Relaxed structures from a DFT study of an ordered monolayer of the thiol C11H24S (R-SH → RS* + H*, R = undecyl, H* on a surface anion) on bare AlN(10-10)

They can include metastable forms, forms that only their symmetry keeps from distorting, and reference structures, such as a clean host or a free molecule. Many lattices were held, and may come from another functional. Learned potentials proposed many of the starting structures, and made any amorphous part.

A slab (24 Al, 22 C, 48 H, 24 N and 2 S atoms), relaxed in rev-vdW-DF2 with the first 24 atoms held:
120
Lattice="8.2133 4.3864 0 -2.3426 4.3864 0 0 0 42" pbc="T T F"
N 0.482 2.393 1
N 3.22 3.856 1
N 5.958 5.318 1
Al 1.306 0.851 1.201
Al 4.044 2.313 1.201
Al 6.782 3.775 1.201
Al -1.162 2.178 1.763
Al 1.576 3.64 1.763
N -2.057 3.853 1.84
Al 4.313 5.102 1.763
N 0.681 5.315 1.84
N 3.419 6.777 1.84
N -0.898 1.683 3.64
N 1.839 3.146 3.64
N 4.577 4.608 3.64
Al -0.01 0.019 3.68
Al 2.728 1.481 3.68
Al 5.466 2.944 3.68
Al 0.197 2.927 4.512
Al 2.935 4.389 4.512
N -0.699 4.605 4.535
Al 5.672 5.851 4.512
N 2.039 6.067 4.535
N 4.776 7.529 4.535
Al 1.357 0.732 6.348
Al 4.104 2.208 6.336
N 0.452 2.404 6.323
N 3.225 3.887 6.315
Al 6.844 3.669 6.355
N 5.942 5.345 6.362
Al 1.563 3.662 7.169
N 0.683 5.338 7.206
Al -1.17 2.207 7.284
Al 4.294 5.121 7.254
N 3.401 6.803 7.263
N 6.131 8.265 7.263
N 1.867 3.125 8.917
Al 2.682 1.433 9.015
Al 5.463 2.955 9.044
Al 0.063 0.039 9.101
N -0.882 1.692 9.133
N 4.54 4.599 9.104
Al 0.26 3.028 9.909
Al 2.841 4.359 9.918
N -0.662 4.592 9.905
N 2.034 6.062 9.906
N 4.782 7.526 9.906
Al 5.661 5.852 9.995
H 1.819 6.326 10.88
H 4.605 7.86 10.872
S 1.872 3.267 11.811
S 5.635 5.183 12.152
H -1.584 3.039 12.257
H 0.283 4.944 12.47
C 1.104 4.434 13.004
H 2.389 6.196 12.969
C 6.416 6.63 12.997
H -0.826 1.901 13.394
C 2.023 5.439 13.688
H 4.594 7.562 13.672
H 0.656 3.776 13.765
H -1.673 4.726 14.132
H 2.924 4.936 14.083
C 5.539 7.194 14.109
H 2.664 2.176 14.395
C 1.246 6.124 14.817
H 5.269 6.386 14.815
H 4.683 3.606 14.853
C -1.972 3.943 14.856
H -1.03 3.564 15.3
H 6.809 4.987 15.517
H 0.912 5.354 15.54
C 4.357 2.824 15.567
H 0.596 2.068 16.015
C 7.736 4.575 15.957
H 2.941 6.783 15.998
H 2.592 3.878 16.241
C 0.263 1.284 16.724
C 3.515 3.451 16.68
H 5.064 8.177 16.667
H 4.59 5.325 16.788
H 1.192 0.862 17.157
H 3.174 2.655 17.371
H 6.726 6.746 17.401
C 4.241 4.531 17.477
C -0.569 1.92 17.834
H 0.523 3.786 17.941
H 5.158 4.103 17.927
H 2.468 5.591 18.13
H 7.295 5.515 18.527
C 0.18 2.989 18.628
C 3.384 5.157 18.577
H 4.471 7.023 18.679
H 1.101 2.548 19.059
H -1.579 4.045 19.311
H 3.033 4.364 19.266
C 4.123 6.232 19.372
C -0.662 3.604 19.746
H 5.042 5.795 19.808
H 0.412 5.478 19.888
H 4.719 2.932 20.056
H -1.01 2.8 20.424
C 3.291 6.867 20.487
H 6.755 4.325 20.575
C 0.075 4.665 20.561
H 0.997 4.227 20.988
H 2.94 6.078 21.18
H 0.656 1.32 21.26
C 6.406 3.54 21.273
C 1.573 0.874 21.689
H 4.979 7.469 21.69
H 2.675 2.749 21.866
H 4.682 4.661 22.012
C 5.596 4.179 22.4
H -1.112 4.445 22.354
C 2.323 1.923 22.507
H 6.181 4.948 22.931
H 0.868 5.872 22.993
H 5.283 3.425 23.14
H 1.688 2.357 23.296

A slab (24 Al, 22 C, 48 H, 24 N and 2 S atoms), relaxed in rev-vdW-DF2 with the first 24 atoms held:
120
Lattice="-7.8182 1.4622 0 -0.3952 -5.8486 0 0 0 42" pbc="T T F"
N -2.651 -4.917 1
N -7.731 -1.993 1
N -4.993 -0.531 1
Al -6.907 -3.536 1.201
Al -4.17 -2.074 1.201
Al -1.432 -0.612 1.201
Al -1.557 -3.671 1.763
N -5.19 -3.458 1.84
N -2.452 -1.996 1.84
Al -6.638 -0.746 1.763
Al -3.9 0.716 1.763
N -7.532 0.928 1.84
N -1.293 -4.165 3.64
N -6.374 -1.241 3.64
N -3.636 0.221 3.64
Al -0.405 -5.829 3.68
Al -5.485 -2.905 3.68
Al -2.747 -1.443 3.68
Al -2.936 -4.384 4.512
N -6.57 -4.168 4.535
Al -0.198 -2.921 4.512
N -3.832 -2.706 4.535
N -1.094 -1.244 4.535
Al -5.279 0.003 4.512
Al -6.848 -3.644 6.347
Al -4.107 -2.187 6.343
N -7.757 -1.972 6.325
Al -1.379 -0.719 6.347
N -4.997 -0.508 6.317
N -2.665 -4.892 6.354
N -5.185 -3.442 7.221
Al -6.656 -0.709 7.188
N -7.566 0.965 7.241
Al -1.562 -3.654 7.269
N -2.464 -1.973 7.268
Al -3.92 0.729 7.251
N -6.354 -1.257 8.932
Al -5.518 -2.946 9.023
Al -8.172 -4.346 9.074
N -1.29 -4.145 9.129
Al -2.748 -1.442 9.056
N -3.656 0.203 9.091
N -6.564 -4.152 9.89
N -3.838 -2.712 9.911
Al -7.903 -1.447 9.949
N -1.069 -1.279 9.929
Al -5.393 0.052 9.913
Al -2.968 -4.389 9.993
H -4.09 -2.421 10.87
H -1.19 -0.917 10.892
S -6.373 -1.118 11.852
S -2.946 -5.095 12.139
H -6.793 1.223 12.275
H -2.687 -2.679 12.476
C -6.647 0.35 12.934
C -2.828 -3.55 13.14
H -4.957 -3.271 13.374
H -5.672 0.476 13.435
H -0.926 -1.246 13.46
H -1.919 -3.629 13.757
C -4.06 -3.352 14.014
C -7.762 0.251 13.964
H -8.025 -3.46 14.233
H -3.854 -1.214 14.257
H -4.2 -4.251 14.646
H -7.666 -0.671 14.566
C -8.094 -4.363 14.872
C -3.946 -2.112 14.9
H -6.068 -1.891 15.248
H -2 0.245 15.243
H -7.153 -4.389 15.455
H -3.013 -2.163 15.493
C -5.138 -1.952 15.843
C -1.064 0.174 15.827
H -1.194 -3.547 16.121
H -4.916 0.179 16.134
H -1.161 -0.739 16.447
H -5.237 -2.864 16.466
C -1.321 -4.457 16.741
C -5.021 -0.733 16.755
H -3.434 -4.147 17.098
H -7.138 -0.457 17.125
H -0.389 -4.547 17.332
H -4.085 -0.806 17.342
C -2.504 -4.258 17.687
C -6.203 -0.562 17.707
H -6.307 -4.294 18.046
H -2.2 -2.14 18.007
H -2.643 -5.173 18.298
H -6.326 -1.485 18.309
C -2.339 -3.056 18.616
C -6.046 0.632 18.647
H -4.443 -2.707 18.989
H -0.335 -0.501 19.024
H -1.406 -3.172 19.2
H -5.112 0.517 19.229
C -3.514 -2.853 19.572
C -7.221 0.822 19.605
H -3.171 -0.748 19.939
H -7.28 -2.922 19.975
H -3.669 -3.778 20.161
H -7.367 -0.107 20.192
C -3.319 -1.676 20.527
C -7.428 -3.851 20.562
H -5.412 -1.308 20.929
H -1.705 -4.953 20.956
H -6.494 -3.994 21.138
H -2.383 -1.822 21.1
C -0.775 -5.113 21.532
C -4.48 -1.474 21.501
H -0.397 -3.003 21.94
H -4.087 0.633 21.913
H -4.64 -2.405 22.076
H -0.537 -0.196 22.109
C -0.554 -3.945 22.492
C -4.251 -0.309 22.463
H -7.479 -2.649 23.118
H -3.36 -0.483 23.089
H -5.112 -0.159 23.135
H -1.415 -3.801 23.164

A slab (24 Al, 22 C, 48 H, 24 N and 2 S atoms), relaxed in rev-vdW-DF2 with the first 24 atoms held:
120
Lattice="8.2133 4.3864 0 -2.3426 4.3864 0 0 0 42" pbc="T T F"
N 0.482 2.393 1
N 3.22 3.856 1
N 5.958 5.318 1
Al 1.306 0.851 1.201
Al 4.044 2.313 1.201
Al 6.782 3.775 1.201
Al -1.162 2.178 1.763
Al 1.576 3.64 1.763
N -2.057 3.853 1.84
Al 4.313 5.102 1.763
N 0.681 5.315 1.84
N 3.419 6.777 1.84
N -0.898 1.683 3.64
N 1.839 3.146 3.64
N 4.577 4.608 3.64
Al -0.01 0.019 3.68
Al 2.728 1.481 3.68
Al 5.466 2.944 3.68
Al 0.197 2.927 4.512
Al 2.935 4.389 4.512
N -0.699 4.605 4.535
Al 5.672 5.851 4.512
N 2.039 6.067 4.535
N 4.776 7.529 4.535
Al 1.356 0.732 6.349
Al 4.103 2.207 6.335
N 0.45 2.404 6.324
N 3.223 3.886 6.314
Al 6.847 3.67 6.353
N 5.944 5.347 6.361
Al 1.56 3.661 7.171
Al 4.295 5.121 7.25
N 0.681 5.337 7.205
Al -1.171 2.208 7.289
N 3.404 6.802 7.253
N 6.13 8.267 7.267
N 1.859 3.123 8.921
Al 2.678 1.433 9.016
Al 5.469 2.951 9.031
Al 0.059 0.042 9.106
N -0.886 1.696 9.144
N 4.543 4.594 9.097
Al 0.255 3.04 9.921
Al 2.846 4.349 9.915
N -0.669 4.601 9.911
N 2.042 6.056 9.884
N 4.78 7.522 9.906
Al 5.655 5.846 9.999
H 1.843 6.354 10.852
H 4.589 7.85 10.872
S 1.867 3.307 11.836
S 5.596 5.163 12.159
H 6.5 7.438 12.307
H 1.442 5.627 12.409
C 1.297 4.67 12.928
H 0.208 4.551 13.032
C 6.412 6.586 13.008
H -0.775 1.886 13.27
H 4.64 7.373 13.957
H 3.095 4.647 14.13
H 4.388 2.498 14.337
H -1.668 4.612 14.28
C 2.002 4.729 14.276
C 5.65 7.031 14.252
H 1.696 3.873 14.905
H 5.513 6.167 14.931
H 2.913 1.792 15.006
C -1.821 3.767 14.981
C 1.67 6.054 14.967
H -0.808 3.414 15.263
H 7.026 4.685 15.944
H 0.836 1.799 16.248
C 8.019 4.284 16.228
H 4.708 3.962 16.357
H 3.335 6.033 16.351
C 2.24 6.193 16.375
H 5.479 7.828 16.92
C 0.608 0.977 16.955
C 4.277 3.167 16.998
H 3.183 3.333 16.99
H 1.829 5.393 17.022
H -0.754 4.946 17.259
H -1.066 1.997 17.869
C -0.1 1.552 18.18
H 0.99 3.423 18.22
H 5.895 3.158 18.436
C 4.801 3.323 18.423
H 4.923 5.483 18.429
H -0.356 0.73 18.878
C 0.727 2.604 18.919
H 3.39 4.843 19.033
H 4.37 2.522 19.057
C 4.484 4.678 19.051
H 1.691 2.157 19.237
H -0.944 3.647 19.81
C 0.01 3.187 20.136
H 1.105 5.054 20.219
H 6.089 4.652 20.501
C 4.994 4.807 20.485
H 5.093 6.967 20.549
H -0.272 2.364 20.822
C 0.836 4.222 20.901
H 4.568 3.985 21.093
C 4.661 6.141 21.148
H 3.566 6.295 21.132
H 1.795 3.767 21.218
H 1.503 0.859 21.804
C 0.114 4.785 22.125
H 3.545 2.286 22.251
H 6.264 6.099 22.596
C 5.168 6.242 22.587
H 5.217 8.42 22.685
H -0.162 3.951 22.798
C 0.948 5.812 22.892
H 1.896 5.371 23.244
H 4.749 5.406 23.177
H 6.066 3.312 23.323
C 4.816 7.567 23.258
H 2.752 1.811 23.773
H 5.224 7.629 24.279

A slab (16 Al, 11 C, 24 H, 16 N and 1 S atoms), relaxed in rev-vdW-DF2 with the first 16 atoms held:
68
Lattice="-5.0804 2.9243 0 -0.3952 -5.8486 0 0 0 42" pbc="T T F"
N -4.994 -0.531 1
N -2.256 0.931 1
Al -4.17 -2.074 1.201
Al -1.432 -0.612 1.201
Al -1.557 -3.671 1.763
N -2.452 -1.996 1.84
Al -3.9 0.716 1.763
N -4.794 2.39 1.84
N -1.293 -4.165 3.64
N -3.636 0.221 3.64
Al -0.405 -5.829 3.68
Al -2.747 -1.443 3.68
Al -2.936 -4.384 4.512
Al -0.198 -2.921 4.512
N -3.832 -2.706 4.535
N -1.094 -1.244 4.535
Al -1.379 -0.718 6.343
N -5.011 -0.517 6.333
N -2.263 0.964 6.329
Al -4.104 -2.188 6.354
N -2.441 -1.986 7.233
Al -3.921 0.754 7.192
Al -1.563 -3.659 7.267
N -4.831 2.43 7.253
N -3.603 0.204 8.94
Al -2.758 -1.491 9.037
Al -5.45 -2.886 9.089
N -1.306 -4.16 9.173
N -3.841 -2.669 9.908
N -1.068 -1.292 9.924
Al -5.165 0.003 9.938
Al -2.675 1.539 9.902
H -1.273 -0.989 10.889
S -3.642 0.37 11.85
H -4.762 2.465 12.351
H -2.808 -2.839 12.609
C -4.136 1.768 12.935
C -3.306 -3.339 13.463
H -4.734 1.347 13.76
H -2.585 -4.062 13.889
H -4.434 -1.606 14.095
H -2.034 -0.95 14.13
C -3.676 -2.294 14.517
C -2.473 -1.482 14.996
H -4.153 -2.796 15.381
H -1.691 -2.172 15.373
H -1.576 -4.957 15.718
H -3.61 0.215 15.714
C -2.824 -0.471 16.089
C -1.628 0.349 16.574
H -3.274 -1.003 16.949
H -0.839 -0.337 16.94
H -3.161 -3.81 17.309
H -0.727 -3.148 17.317
C -2.376 -4.501 17.678
C -1.18 -3.688 18.172
H -0.396 -4.378 18.543
H -2.434 0.804 18.529
H -2.32 -2.001 18.91
H -4.976 1.597 18.857
C -1.525 -2.683 19.271
C -0.32 -1.86 19.728
H -1.956 -3.219 20.139
H -4.607 0.377 20.078
H -1.416 -0.135 20.492
C -0.651 -0.854 20.83
H -4.841 2.644 21.134
H -1.047 -1.361 21.725

A slab (16 Al, 11 C, 24 H, 16 N and 1 S atoms), relaxed in rev-vdW-DF2 with the first 16 atoms held:
68
Lattice="-5.0804 2.9243 0 -0.3952 -5.8486 0 0 0 42" pbc="T T F"
N -4.994 -0.531 1
N -2.256 0.931 1
Al -4.17 -2.074 1.201
Al -1.432 -0.612 1.201
Al -1.557 -3.671 1.763
N -2.452 -1.996 1.84
Al -3.9 0.716 1.763
N -4.794 2.39 1.84
N -1.293 -4.165 3.64
N -3.636 0.221 3.64
Al -0.405 -5.829 3.68
Al -2.747 -1.443 3.68
Al -2.936 -4.384 4.512
Al -0.198 -2.921 4.512
N -3.832 -2.706 4.535
N -1.094 -1.244 4.535
Al -4.117 -2.181 6.343
N -5.001 -0.498 6.331
N -2.274 0.945 6.333
Al -1.366 -0.726 6.353
Al -1.579 -3.633 7.194
N -4.785 2.401 7.234
N -2.488 -1.956 7.252
Al -3.906 0.728 7.268
N -1.268 -4.187 8.941
Al -0.024 -0.03 9.039
Al -2.71 -1.423 9.086
N -3.646 0.227 9.174
Al -2.831 -4.373 9.947
Al -0.331 -2.862 9.897
N -3.812 -2.743 9.919
N -1.098 -1.22 9.905
H -4.008 -2.442 10.886
S -1.385 -4.021 11.885
H -2.015 -1.705 12.09
C -1.909 -2.525 12.82
H -4.027 -2.984 13.071
H -1.045 -2.269 13.457
H -3.633 -0.572 13.581
C -3.156 -2.677 13.684
H -3.009 -3.471 14.44
C -3.448 -1.334 14.365
H -0.469 -4.543 14.817
H -2.535 -0.999 14.895
H -4.909 0.809 15.231
C -4.619 -1.334 15.347
C -4.789 0.033 16.014
H -4.455 -2.107 16.123
H -1.818 -3.084 16.475
H -3.852 0.293 16.545
H -1.213 -0.672 16.79
C -0.88 -2.801 16.992
C -1.038 -1.407 17.601
H -0.743 -3.546 17.8
H -0.084 -1.106 18.077
H -3.117 -1.634 18.154
H -2.51 0.816 18.384
C -2.168 -1.31 18.626
C -2.348 0.093 19.209
H -1.978 -2.027 19.448
H -4.441 -0.119 19.702
H -1.409 0.408 19.705
H -4.245 -3.509 19.974
C -3.506 0.196 20.203
C -3.678 1.602 20.776
H -3.345 -0.526 21.025
H -3.171 -3.929 21.324
H -4.531 1.658 21.471

A slab (16 Al, 11 C, 24 H, 16 N and 1 S atoms), relaxed in rev-vdW-DF2 with the first 16 atoms held:
68
Lattice="5.4756 2.9243 0 -2.3426 4.3864 0 0 0 42" pbc="T T F"
N 0.482 2.393 1
N 3.22 3.856 1
Al 1.306 0.851 1.201
Al 4.044 2.313 1.201
Al -1.162 2.178 1.763
Al 1.576 3.64 1.763
N -2.057 3.853 1.84
N 0.681 5.315 1.84
N -0.898 1.683 3.64
N 1.839 3.146 3.64
Al -0.01 0.019 3.68
Al 2.728 1.481 3.68
Al 0.197 2.927 4.512
Al 2.935 4.389 4.512
N -0.699 4.605 4.535
N 2.039 6.067 4.535
Al 1.354 0.739 6.345
N 0.446 2.406 6.329
N 3.228 3.888 6.334
Al 4.115 2.202 6.352
Al 1.559 3.663 7.172
N 0.662 5.328 7.209
Al -1.177 2.204 7.285
N -2.065 3.89 7.278
N 1.841 3.115 8.926
Al 2.785 1.489 9.016
Al 5.416 2.896 9.115
N -0.895 1.685 9.186
Al 0.267 2.986 9.915
Al 2.814 4.396 9.912
N -0.692 4.607 9.915
N 2.024 6.032 9.907
H -0.8 4.919 10.892
S 1.69 3.246 11.853
H 0.969 5.525 12.105
C 1.224 4.734 12.824
H 3.333 5.131 13.034
H 4.63 2.925 13.353
H 0.348 4.505 13.452
C 2.42 5.178 13.661
C 2.281 6.602 14.203
H 2.587 4.466 14.49
H 0.496 1.729 14.723
H 3.642 2.342 14.699
H -1.101 3.717 14.73
C -2.069 4.01 15.181
C 0.349 1.085 15.614
H -0.615 1.394 16.063
H 0.099 5.42 16.147
H 3.301 6.294 16.079
H 1.682 3.453 16.276
C 1.48 1.323 16.614
C 1.579 2.756 17.132
H -0.99 5.022 17.474
H 3.694 2.72 17.573
H 0.631 3.032 17.633
H 2.862 5.106 17.871
C 2.747 2.955 18.098
C 2.84 4.361 18.689
H 2.669 2.217 18.92
H -0.499 1.412 18.991
H 1.922 4.579 19.27
H -1.285 3.802 19.375
C 4.067 4.557 19.58
C -1.311 3.039 20.17
H 4.049 3.811 20.395
H -0.406 3.163 20.784
H 3.292 6.185 20.807

A slab (16 Al, 11 C, 24 H, 16 N and 1 S atoms), relaxed in rev-vdW-DF2 with the first 16 atoms held:
68
Lattice="5.4756 2.9243 0 -2.3426 4.3864 0 0 0 42" pbc="T T F"
N 0.482 2.393 1
N 3.22 3.856 1
Al 1.306 0.851 1.201
Al 4.044 2.313 1.201
Al -1.162 2.178 1.763
Al 1.576 3.64 1.763
N -2.057 3.853 1.84
N 0.681 5.315 1.84
N -0.898 1.683 3.64
N 1.839 3.146 3.64
Al -0.01 0.019 3.68
Al 2.728 1.481 3.68
Al 0.197 2.927 4.512
Al 2.935 4.389 4.512
N -0.699 4.605 4.535
N 2.039 6.067 4.535
Al 4.101 2.201 6.345
N 0.472 2.418 6.34
N 3.206 3.876 6.329
Al 1.368 0.737 6.35
Al 1.571 3.671 7.233
Al 4.291 5.123 7.222
N 0.673 5.345 7.245
N 3.399 6.798 7.236
N 4.575 4.588 9.041
N 1.861 3.142 9.066
Al -2.308 4.401 9.062
Al 0.361 5.829 9.077
Al 0.143 3.02 9.733
N -0.693 4.583 9.905
N 2.05 6.047 9.877
Al 2.949 4.395 9.988
H 1.865 6.362 10.85
H 0.159 1.312 11.617
S 3.255 3.873 12.154
C -0.492 1.51 12.497
H -0.494 2.592 12.722
H -0.179 5.188 13.104
H 3.09 6.943 13.448
C 0.071 0.71 13.672
C 1.533 1.027 13.986
H 1.656 2.111 14.173
H 4.921 3.831 14.563
H 1.794 4.641 14.691
H -0.455 3.542 15.02
C -0.312 4.627 15.199
C 1.15 4.892 15.557
H 1.293 5.976 15.739
H -0.949 4.87 16.072
H 3.712 4.05 16.311
H 1.441 3.023 16.612
C 1.605 4.106 16.786
C 3.067 4.34 17.163
H 3.241 5.423 17.319
H 0.961 4.373 17.647
H 0.129 0.516 17.916
H 3.308 2.488 18.259
C 3.503 3.569 18.409
C 4.975 3.772 18.766
H -0.296 1.93 18.888
H 2.872 3.874 19.267
H -0.288 4.334 19.55
H 2.857 6.337 19.907
C 5.408 3.03 20.03
C -0.933 4.697 20.367
H 1.638 1.379 20.517
H 4.782 3.367 20.878
H -0.645 4.159 21.283

A slab (40 Al, 22 C, 48 H, 40 N and 2 S atoms), relaxed in rev-vdW-DF2 with the first 40 atoms held:
152
Lattice="-1.9475 10.235 0 -7.8182 1.4622 0 0 0 42" pbc="T T F"
N -2.256 0.931 1
N -7.336 3.856 1
N -4.598 5.318 1
N -1.861 6.78 1
N -6.941 9.704 1
Al -6.512 2.313 1.201
Al -3.774 3.775 1.201
Al -1.037 5.237 1.201
Al -6.117 8.161 1.201
Al -3.379 9.623 1.201
Al -1.162 2.178 1.763
N -4.794 2.39 1.84
N -2.057 3.852 1.84
Al -6.243 5.102 1.763
Al -3.505 6.564 1.763
N -7.137 6.777 1.84
N -4.399 8.239 1.84
Al -8.585 9.489 1.763
Al -5.847 10.951 1.763
N -9.48 11.163 1.84
N -0.898 1.683 3.64
N -5.979 4.608 3.64
N -3.241 6.07 3.64
N -8.321 8.994 3.64
N -5.583 10.456 3.64
Al -0.01 0.019 3.68
Al -5.09 2.944 3.68
Al -2.352 4.406 3.68
Al -7.433 7.33 3.68
Al -4.695 8.792 3.68
Al -2.541 1.465 4.512
N -6.175 1.681 4.535
N -3.437 3.143 4.535
Al -7.621 4.389 4.512
Al -4.884 5.851 4.512
N -8.517 6.067 4.535
Al -2.146 7.314 4.512
N -5.78 7.529 4.535
N -3.042 8.991 4.535
Al -7.226 10.238 4.512
N -2.242 0.957 6.333
Al -6.467 2.21 6.344
Al -3.709 3.656 6.349
N -7.376 3.877 6.332
N -4.609 5.332 6.316
Al -6.054 8.054 6.341
N -6.954 9.724 6.319
Al -0.981 5.12 6.362
N -1.872 6.81 6.366
Al -3.31 9.506 6.358
Al -3.899 0.741 7.181
N -4.815 2.395 7.209
Al -6.269 5.135 7.179
Al -3.533 6.558 7.24
N -7.142 6.821 7.236
N -4.409 8.239 7.237
Al -8.58 9.534 7.238
Al -1.184 2.212 7.29
N -2.08 3.884 7.259
N -9.489 11.206 7.28
N -5.995 4.577 8.926
N -5.542 10.428 8.941
Al -5.047 2.954 9.007
Al -2.343 4.353 9.145
N -3.284 6.031 9.111
Al -7.461 7.288 9.062
Al -4.63 8.775 9.052
N -8.265 9.012 9.099
Al -2.001 10.234 9.122
N -0.909 1.688 9.197
Al -2.188 7.384 9.725
Al -2.675 1.521 9.919
N -6.154 1.668 9.899
N -3.481 3.139 9.917
Al -7.608 4.532 9.905
Al -4.969 5.758 9.93
N -8.524 6.094 9.906
N -5.755 7.488 9.911
N -3.026 8.946 9.93
Al -7.13 10.289 9.899
H -6.248 2.017 10.865
H -5.899 7.811 10.881
S -6.1 4.75 11.867
S -5.828 10.368 11.856
H -7.356 6.805 12.168
H -8.717 10.365 12.206
H -1.096 3.408 12.384
H -5.126 2.076 12.612
C -7.114 5.955 12.826
C -4.976 1.056 13.005
C -8.247 10.549 13.194
C -8.405 5.281 13.278
H -1.798 5.615 13.308
H -3.208 8.887 13.264
H -3.336 3.658 13.42
H -7.521 2.055 13.594
H -8.048 9.551 13.627
H -6.51 6.306 13.679
H -8.171 4.427 13.94
H -4.441 1.152 13.963
C -1.568 4.762 13.978
C -9.254 11.308 14.06
C -2.86 4.03 14.349
C -2.744 9.074 14.252
H -4.191 5.733 14.515
H -5.524 8.773 14.503
H -2.071 0.533 14.684
H -5.605 3.676 14.671
H -2.517 8.08 14.687
H -2.601 3.134 14.947
H -1.102 5.191 14.886
H -6.855 1.291 15.046
C -3.868 4.872 15.133
C -3.739 9.804 15.156
C -5.002 8.996 15.456
C -5.091 4.064 15.571
H -7.728 8.666 15.706
H -7.761 3.563 15.942
H -6.44 5.734 15.863
H -4.714 8.017 15.886
H -3.373 5.303 16.025
H -6.232 10.696 16.014
H -4.75 3.175 16.139
H -3.239 10.064 16.109
C -6.09 4.846 16.425
C -5.966 9.698 16.416
C -7.245 8.902 16.675
C -7.3 4.008 16.844
H -2.161 7.114 16.798
H -2.208 2.081 17.025
H -0.863 4.202 16.998
H -6.982 7.926 17.127
H -8.511 10.601 17.127
H -5.581 5.24 17.327
H -5.452 9.891 17.378
H -6.958 3.153 17.461
C -8.367 4.795 17.607
C -8.256 9.619 17.572
C -1.722 7.352 17.785
C -1.781 2.497 17.957
H -3.191 4.156 18.106
H -1.467 6.381 18.248
H -3.051 9.035 18.188
H -7.928 5.214 18.534
H -1.472 1.625 18.564
C -2.76 8.074 18.643
H -7.79 9.84 18.552
C -2.857 3.289 18.7
H -3.674 7.471 18.765
H -3.743 2.669 18.913
H -2.364 8.289 19.65
H -2.476 3.673 19.661

A slab (40 Al, 22 C, 48 H, 40 N and 2 S atoms), relaxed in rev-vdW-DF2 with the first 40 atoms held:
152
Lattice="-13.2937 -1.4621 0 -0.3952 -5.8486 0 0 0 42" pbc="T T F"
N -5.389 -6.379 1
N -13.207 -4.917 1
N -2.651 -4.917 1
N -10.469 -3.455 1
N -7.731 -1.993 1
Al -12.383 -6.46 1.201
Al -9.645 -4.998 1.201
Al -6.907 -3.536 1.201
Al -4.17 -2.074 1.201
Al -1.432 -0.612 1.201
N -10.665 -6.383 1.84
Al -4.295 -5.133 1.763
N -7.927 -4.92 1.84
Al -12.113 -3.671 1.763
Al -1.557 -3.671 1.763
N -5.19 -3.458 1.84
Al -9.376 -2.209 1.763
N -13.008 -1.996 1.84
N -2.452 -1.996 1.84
Al -6.638 -0.747 1.763
N -4.031 -5.627 3.64
N -11.849 -4.165 3.64
N -1.293 -4.165 3.64
N -9.112 -2.703 3.64
N -6.374 -1.241 3.64
Al -10.961 -5.829 3.68
Al -0.405 -5.829 3.68
Al -8.223 -4.367 3.68
Al -5.485 -2.905 3.68
Al -2.747 -1.443 3.68
N -12.045 -7.092 4.535
Al -5.674 -5.846 4.512
N -9.308 -5.63 4.535
Al -2.936 -4.384 4.512
N -6.57 -4.168 4.535
Al -10.754 -2.921 4.512
Al -0.198 -2.921 4.512
N -3.832 -2.706 4.535
Al -8.017 -1.459 4.512
N -1.094 -1.244 4.535
Al -12.32 -6.577 6.35
Al -9.589 -5.105 6.343
N -13.203 -4.896 6.329
N -2.669 -4.885 6.322
N -10.494 -3.436 6.328
N -7.743 -1.988 6.32
Al -1.371 -0.71 6.338
N -5.401 -6.347 6.369
Al -6.846 -3.668 6.356
Al -4.112 -2.18 6.361
Al -4.298 -5.076 7.25
N -7.946 -4.934 7.237
Al -1.571 -3.625 7.185
Al -9.399 -2.179 7.191
N -13.018 -1.996 7.223
N -2.455 -1.942 7.24
Al -6.665 -0.759 7.244
N -10.676 -6.337 7.256
Al -12.12 -3.658 7.264
N -5.214 -3.418 7.254
N -1.278 -4.191 8.933
N -9.123 -2.76 8.938
Al -13.641 -7.296 9.022
Al -8.183 -4.399 9.044
Al -11.001 -5.852 9.091
N -3.988 -5.592 9.125
Al -5.465 -2.938 9.14
Al -2.778 -1.453 9.067
N -6.421 -1.275 9.127
N -11.847 -4.156 9.164
Al -5.732 -5.751 9.757
N -12.069 -7.07 9.909
N -9.29 -5.692 9.935
N -6.584 -4.186 9.92
Al -2.898 -4.209 9.881
Al -0.259 -2.995 9.933
Al -10.749 -2.78 9.903
N -3.83 -2.669 9.894
Al -8.108 -1.568 9.934
N -1.06 -1.269 9.893
H -9.434 -5.352 10.899
H -1.181 -0.921 10.856
S -9.275 -2.698 11.843
S -1.412 -3.937 11.882
H -2.333 -1.708 12.089
H -5.581 -1.23 12.108
H -4.433 -6.195 12.273
H -4.214 -3.34 12.373
H -10.673 -6.432 12.459
H -12.174 -2.138 12.601
H -6.125 -4.563 12.768
C -2.257 -2.563 12.775
C -4.913 -0.725 12.842
C -10.135 -1.545 12.982
H -8.112 -5.864 13.189
C -3.653 -2.956 13.242
C -6.03 -5.39 13.497
C -11.489 -2.056 13.468
H -1.613 -2.28 13.624
H -9.457 -1.384 13.835
H -11.384 -3.064 13.911
C -4.433 -1.781 13.852
H -12.497 -5.918 14.018
C -7.423 -5.702 14.041
H -3.57 -3.772 13.978
H -1.254 -5.896 14.161
H -5.398 -5.013 14.323
H -7.927 -3.623 14.355
H -5.312 -2.188 14.385
C -12.459 -6.92 14.491
H -10.07 -4.848 14.608
H -3.814 -1.276 14.62
H -7.022 -0.795 14.625
C -7.951 -4.572 14.926
C -0.563 -5.784 15.018
H -11.759 -6.83 15.343
H -0.99 -3.712 15.371
H -3.157 -5.083 15.535
C -9.362 -4.812 15.458
H -0.163 -0.902 15.559
H -7.258 -4.44 15.779
H -9.407 -5.81 15.937
C -1.075 -4.666 15.928
H -9.771 -2.754 16
H -11.941 -4.038 16.118
H -5.063 -3.731 16.287
C -2.521 -4.815 16.402
H -2.781 -2.676 16.372
C -9.826 -3.759 16.464
H -0.407 -4.56 16.804
H -7.023 -2.26 16.83
C -11.245 -4.005 16.977
C -3.052 -3.524 17.032
H -2.61 -5.658 17.114
H -4.71 -1.346 17.093
C -4.565 -3.499 17.248
H -9.127 -3.736 17.321
H -11.291 -5.009 17.44
H -11.677 -1.943 17.545
H -7.167 -5.749 17.703
C -5.079 -2.151 17.759
C -6.604 -2.07 17.835
H -4.863 -4.303 17.948
H -2.532 -3.336 17.991
C -11.714 -2.955 17.983
H -12.75 -3.139 18.31
C -7.509 -6.573 18.351
H -8.611 -6.541 18.381
H -6.982 -2.885 18.481
H -4.647 -1.943 18.757
H -11.073 -2.951 18.88
H -7.139 -6.371 19.37
